Calculated properties

crystal	case	functional	computed Hf–O(P=O) bond length [Å]	shortest Hf–O(water) distance [Å]	max. hafnium–water bond length r(Hf–O_w) [Å]
[Hf(H2PO4)2(H2O)6]²⁺ dissolved in water	dodecahedral, singlet, ligand bound by 2 phosphoryl O, protonated at phosphoryl O ×4; ligand, in any protonation state: phosphate	B3LYP-D4/C-PCM with no outer waters	2.067	2.253	2.307